DFT results

[r2SCAN] Cs2CdSn (Cmcm): average Bader volume of Cs = 45.4 Å3, average Bader volume of Cd = 40.9 Å3, average Bader volume of Sn = 55.7 Å3
[r²SCAN+U] FeSn3(PO4)6 (R3): average Bader volume of Fe = 7.4 Å3, average Bader volume of Sn = 9.3 Å3, average Bader volume of P = 2.8 Å3, average Bader volume of O = 16.6 Å3
[r2SCAN] AgAlMo2O8 (C2/c): average Bader volume of Ag = 19.1 Å3, average Bader volume of Al = 3.2 Å3, average Bader volume of Mo = 10.8 Å3, average Bader volume of O = 15.5 Å3
[r2SCAN] CrMn2ZnN (P4/mmm): average Bader volume of Cr = 11.8 Å3, average Bader volume of Mn = 11.7 Å3, average Bader volume of Zn = 16.7 Å3, average Bader volume of N = 9.7 Å3
[r2SCAN] Pr2Pt3Si5 (Ibam): average Bader volume of Pr = 19.0 Å3, average Bader volume of Pt = 23.2 Å3, average Bader volume of Si = 14.0 Å3
[r2SCAN] Sr2MgPd4Ga3 (P-4m2): average Bader volume of Sr = 18.8 Å3, average Bader volume of Mg = 7.2 Å3, average Bader volume of Pd = 26.0 Å3, average Bader volume of Ga = 18.2 Å3
[r2SCAN] Sc6Fe2Rh (Immm): average Bader volume of Sc = 14.6 Å3, average Bader volume of Fe = 25.6 Å3, average Bader volume of Rh = 36.5 Å3
[r2SCAN] Cu2As2O7 (C2/m): average Bader volume of Cu = 10.5 Å3, average Bader volume of As = 7.4 Å3, average Bader volume of O = 14.3 Å3
[r2SCAN] Na3Cd4F12 (Im-3): average Bader volume of Na = 8.9 Å3, average Bader volume of Cd = 14.0 Å3, average Bader volume of F = 16.0 Å3
[r²SCAN+rVV10] SrLu2Se4 (Pnma): average Bader volume of Sr = 19.2 Å3, average Bader volume of Lu = 14.5 Å3, average Bader volume of Se = 33.9 Å3
[r2SCAN] AgZn2Ga8 (C2/m): average Bader volume of Ag = 18.8 Å3, average Bader volume of Zn = 16.2 Å3, average Bader volume of Ga = 19.2 Å3
[r2SCAN] V4ZnAsN2 (P-6m2): average Bader volume of V = 9.5 Å3, average Bader volume of Zn = 17.9 Å3, average Bader volume of As = 17.9 Å3, average Bader volume of N = 10.0 Å3
[r2SCAN] ScCu2Ga3 (Immm): average Bader volume of Sc = 11.2 Å3, average Bader volume of Cu = 15.6 Å3, average Bader volume of Ga = 17.1 Å3
[r²SCAN+rVV10] La3YSb2 (Ibam): average Bader volume of La = 27.6 Å3, average Bader volume of Y = 25.0 Å3, average Bader volume of Sb = 42.1 Å3
[r2SCAN] TiW (Cmmm): average Bader volume of Ti = 11.2 Å3, average Bader volume of W = 21.1 Å3
[r²SCAN+rVV10] Cs2BeSiS4 (Fddd): average Bader volume of Cs = 37.8 Å3, average Bader volume of Be = 2.0 Å3, average Bader volume of Si = 5.5 Å3, average Bader volume of S = 35.0 Å3